DFT results

Within r2SCAN, orthorhombic Ba1 O6 Ta2 [Pbam] (remark: doubtful: two programs disagree under PBEsol; without LO-TO splitting) is found to have a highest phonon wavenumber at q = 0 (without LO–TO splitting) of 839 cm⁻¹. Within r2SCAN, Al4NPAs2 [I-4] (remark: without LO-TO splitting) is found to have a highest phonon wavenumber at q = 0 (without LO–TO splitting) of 583 cm⁻¹. Within HSE06, HfRh2Al [Fm-3m] is found to have a theoretical E_gap of 0.00 eV. Within PBEsol, monoclinic Ge2 H6 Na1 Rb1 [Pm] (on the lattice of KNaGe2H6) is found to have a lowest optical phonon frequency at Γ (imaginary shown as negative) of 60.97 cm⁻¹, an average electronic part of the relative permittivity of 4.696 and a long-wavelength index of refraction (isotropic average) of 2.167. tetragonal C3 Si2 Ti1 [I-4m2] was studied in MACE-MPA-0+D3(BJ) (machine-learned potential), where its second-order elastic constant C44 equals 102.8 GPa, its Poisson's ratio from the Hill-averaged bulk and shear moduli equals 0.327, its longitudinal wave velocity of the polycrystalline aggregate equals 8.951 km s⁻¹, its transverse wave speed cT in a polycrystalline solid equals 4.536 km s⁻¹ and its ΘD (elastic) equals 677.9 K. Within HSE06, monoclinic As1 Ga1 In3 P3 [Cm] (+1.2% biaxial strain in the (001) plane) is found to have a cell volume per atom of 25.3 Å³ per atom. tetragonal Cu3 Ni1 Ti4 [P4mm] was studied in LDA (remark: doubtful: it includes the strain energy of another functional's geometry), where its enthalpy of formation equals -0.19 eV/atom. Within HSE06, triclinic Ir1 Ni1 Ta10 [P-1] is found to have a theoretical E_gap of 0.00 eV. Within HSE06, tetragonal Ca1 Cu1 Mg1 [I4mm] is found to have an enthalpy of formation of -0.04 eV/atom. Within PBEsol, In2BiSb3Te2 [P1] is found to have a volumetric mass density of 7.324 g/cm^3, an average distance from each atom to its closest neighbor of 2.946 Å, a unit cell dimension a of 4.319 Å, a b lattice parameter of 6.971 Å, a c-axis length of 9.049 Å and an average distance between Sb and its 6 nearest neighbours of 3.109 Å. Within HSE12, tetragonal Ge1 Mn2 Pt1 [P4/mmm] (-3.6% uniaxial strain along [100], other dimensions held) is found to have a lowest optical phonon frequency at Γ (imaginary shown as negative) of 98.31 cm⁻¹. Within HSE06, chalcopyrite AgInTe2 (-2.4% biaxial strain in the (100) plane, other dimensions held) is found to have a theoretical E_gap of 1.08 eV. Measurements on unstrained AgInTe2 (I-42d) find a band gap of 0.99 eV (300 K, indirect, absorption). Within r2SCAN, orthorhombic ordered Cd0.75Zn0.25Te [Pmm2] (remark: without LO-TO splitting) is found to have a highest phonon wavenumber at q = 0 (without LO–TO splitting) of 169 cm⁻¹. Within SevenNet-0 (machine-learned potential), Na2TaNb5O16 [P1] is found to have a G_VRH of 46.15 GPa, a VRH Young's modulus of 117.9 GPa, a Poisson's ratio from the Hill-averaged bulk and shear moduli of 0.277, a longitudinal wave velocity of the polycrystalline aggregate of 5.417 km s⁻¹, a transverse wave speed cT in a polycrystalline solid of 3.007 km s⁻¹ and a ΘD (elastic) of 425.8 K. Within r2SCAN, monoclinic Ba2 Br1 I3 O8 [C2] is found to have an ε(0) of 7.3. monoclinic Hf2 S6 Zr1 [Cm] (+2% uniaxial strain along [100], other dimensions held) was studied in PET-OMAD-S (machine-learned potential), where its energy difference ΔE with respect to the unstrained lattice equals 3.574 meV/atom and its uniaxial stress (tension positive) equals 2.566 GPa.